Simulation summary

Ru(0001), with a quarter layer of O in hcp hollows (2×2), surface Ru atom (bonded to H and 9 Ru, and to C of the adsorbate; 1.2 Å below the adsorbate-free surface's top heavy atom) beside intact adsorbed CH2, coverage 0.99 per nm² by RPBE ΔSCF on r²SCAN+rVV10 geometries → core-level Ru 3d5/2 binding energy (from the Fermi level, calibrated to one measured line) 279.73 eV, core-level Ru 3d5/2 binding-energy shift (relative to the substrate's own line) -0.27 eV
amorphous oxide of In and Zn in the atomic ratio 1:2, O atom (neighbours In at 2.15 Å (which has 4 O), In at 2.17 Å (5 O), In at 2.23 Å (4 O); 4.99 Å from the defect) with the most spin in its sphere at an O vacancy (charge +1; the missing O was bonded to 2 In and 2 Zn; nearest metals Zn at 2.1 Å, Zn at 2.2 Å, In at 2.3 Å, In at 2.6 Å and Zn at 3.3 Å) by DFT (r2SCAN) (remark: not checked against measurements; a learned potential made the glass; it may ionize in a larger cell; this form is never the stable one in HSE06) → isotropic ¹⁷O hyperfine coupling -117 MHz, principal ¹⁷O hyperfine value (smallest in size) -92.0 MHz, principal ¹⁷O hyperfine value (middle in size) -92.0 MHz, principal ¹⁷O hyperfine value (largest in size) -168 MHz
Si2N2O (Cmc21), C on N's site next to a vacancy of O, charge +2, spin 1/2, about C1 symmetry, nucleus: Si with 1 O at 1.62 Å, 2 N at 1.71 to 1.75 Å and 1 C at 1.80 Å, 1.8 Å from the atom with the most spin by hybrid DFT (HSE06) (remark: the isotropic part lacks core polarization) → principal ²⁹Si hyperfine value (smallest in size) 36.1 MHz, principal ²⁹Si hyperfine value (middle in size) 38.8 MHz, principal ²⁹Si hyperfine value (largest in size) 40.7 MHz
clean α-Al2O3(0001) surface with an adsorbed Sn_6 cluster, prior to any reaction with the substrate by DFT-PBEsol (remark: the same calculation in r2SCAN+rVV10 missed its lab check; the flat form isn't level) → energy of the heaped or upright form less the flat-lying form -0.71 eV
[TiF3(H2O)3]⁺(aq) + F⁻(aq) ⇌ [TiF4(H2O)2](aq) + H2O by ωB97M-V/SMD//B3LYP-D4 with no outer waters (remark: this method missed its lab check; the method's mean absolute error on like measurements is 8.1 log units) → log10 of the binding constant at 25 °C 25.9, standard Gibbs energy of reaction at 25 °C -148.0 kJ/mol
H_i defect in amorphous In-Ga oxide, cation ratio In:Ga = 1:2, realization no. 1 of the 180-atom cell, electron chemical potential at the CBM, atomic reference ½H2 by hybrid DFT (HSE06) (remark: a learned potential made the glass; not checked against measurements) → formation energy at the most stable site (charge +1) -0.85 eV, formation energy at the most stable site (charge -1, counting only the hydride at -1) 0.48 eV
BBB adsorbed on Si-terminated C54-TiSi2(111) by rev-vdW-DF2 (remark: the surface itself rearranges) → net Bader charge on the adsorbate -2.87 e, work function change on adsorption (one adsorbate per 1.36 nm²) 0.09 eV, highest harmonic wavenumber of the adsorbate 988 cm-1
gaseous GaCl2(OtBu), name: (tert-butoxo)dichlorogallium by binary-encounter-Bethe (BEB) theory on Hartree-Fock orbitals with an ωB97M-V threshold (remark: not checked against measurements) → peak total electron-impact ionization cross section 20.1 Å², electron energy at the peak of the ionization cross section 78 eV
an isolated pair of neutral Tc and In atoms, lowest electronic state found, head-on collision, by centre-of-mass energy by scalar-relativistic CCSD(T) (remark: not checked against measurements) → distance of closest approach (at 1000 eV) 0.701 Å, distance of closest approach (at 3000 eV) 0.502 Å
8-cation-layer free-standing (100) slab of NaCl-type MgO (Fm-3m), 2×2 cell, with 1 × (O replaced by 2 Cl) on each face per 35 Å² cell by r²SCAN+rVV10 (remark: not checked against measurements) → mean cation Bader charge in cation layer 1 (counted from the surface, mean of both faces) 1.68 e, mean cation Bader charge in cation layer 2 (counted from the surface, mean of both faces) 1.67 e, mean cation Bader charge in cation layer 3 (counted from the surface, mean of both faces) 1.67 e, mean cation Bader charge in cation layer 4 (counted from the surface, mean of both faces) 1.67 e
hydrogen-covered Si(001) with a (2×1) reconstruction, reaction SiH3CH3(g) + H* → SiH2CH3* + H2(g) (exchange with a surface group; the two bonds swap partners) at a surface Si atom, simulation box cross-sectional area: 2.36 nm2 by r²SCAN+rVV10 (remark: not checked against measurements) → adsorption energy before reaction (negative if bound) -0.23 eV, reaction energy (from the separated reactants to the separated products) -0.20 eV, reaction energy (from the separated reactants to the adsorbed products, before desorption) -0.24 eV, desorption energy of the gaseous product 0.04 eV
CH3CHCH adsorbed on Co(0001) by rev-vdW-DF2 → net Bader charge on the adsorbate -0.45 e, work function change on adsorption (one adsorbate per 0.85 nm²) -0.61 eV, highest harmonic wavenumber of the adsorbate 3007 cm-1